CsYS2 (cesium yttrium sulfide) in R-3m; DFT-PBEsol; formation enthalpy -1.92 eV atom⁻¹
Fe-Zn compound Fe3Zn in P4/mmm; MACE-MPA-0 (machine-learned potential); formation enthalpy 0.07 eV atom⁻¹
Ni2GaSi (nickel gallium silicide) in P4/mmm; SCAN+rVV10 (remark: doubtful: it includes the strain energy of another functional's geometry); formation enthalpy -0.43 eV atom⁻¹
Ti-Mo-Pt compound TiMo2Pt in Ama2; DFT-PBEsol; formation enthalpy -0.38 eV atom⁻¹
Pd-Au-Al compound Pd2Au2Al in I4/mmm; optB88-vdW; formation enthalpy -0.50 eV atom⁻¹
Ba-Rh-Al compound BaRh3Al2 in P6/mmm; DFT-PBEsol; formation enthalpy -0.66 eV atom⁻¹
AlAsPSb in R3m; MS-PBEl; formation enthalpy -0.04 eV atom⁻¹
Sc-Hf-Ti-In compound Sc4HfTiIn6 in I4/mmm; DFT-r2SCAN; formation enthalpy -0.46 eV atom⁻¹
Sc2Au2C (scandium gold carbide) in R-3m; vdW-DF2 (remark: doubtful: it includes the strain energy of another functional's geometry); formation enthalpy -0.65 eV atom⁻¹
Ti-Ni-Cu compound TiNiCu in I4mm; r2SCAN+rVV10; formation enthalpy -0.32 eV atom⁻¹
Zr-Mn-Pt compound ZrMnPt in P4/nmm; MS2 (remark: not the ground state; doubtful: it includes the strain energy of another functional's geometry); formation enthalpy -0.44 eV atom⁻¹
Mo2SiGe in P2/m; optB88-vdW (remark: doubtful: it includes the strain energy of another functional's geometry); formation enthalpy 0.17 eV atom⁻¹
AgCaGe2Si in I4mm; DFT-r2SCAN; formation enthalpy -0.19 eV atom⁻¹
Ca-Y-Zn-Ga compound CaYZn2Ga4 in Amm2; DFT-PBEsol; formation enthalpy -0.45 eV atom⁻¹
AsCsS2 in R-3m; MACE-MPA-0 (machine-learned potential); formation enthalpy -0.45 eV atom⁻¹
Na3LaO3 in Pm-3m; DFT-r2SCAN; formation enthalpy -2.26 eV atom⁻¹
H4SeY2 in R-3m; DFT-HSE06; formation enthalpy -1.11 eV atom⁻¹
Sc2Y3AlN6 (scandium yttrium aluminum nitride) in Cmmm; DFT-r2SCAN; formation enthalpy -1.77 eV atom⁻¹
NaTl2TaO4 (sodium thallium tantalum oxide) in Cm; DFT-r2SCAN; formation enthalpy -2.00 eV atom⁻¹
Ti-Al compound Ti2Al in P63/mmc; DFT-PBEsol; formation enthalpy -0.32 eV atom⁻¹
Nb2MoSi6 (niobium molybdenum silicide) in C222; DFT (LDA); formation enthalpy -0.61 eV atom⁻¹
CsBaGaCl6 (cesium barium gallium chloride) in P312; PBEsol+D3(BJ); formation enthalpy -1.90 eV atom⁻¹
Mg-Ti-Fe compound MgTiFe4 in F-43m; DFT-PBEsol (remark: doubtful); formation enthalpy -0.15 eV atom⁻¹
Zn5Ge (zinc germanide) in C2/m; DFT-HSE06; formation enthalpy 0.10 eV atom⁻¹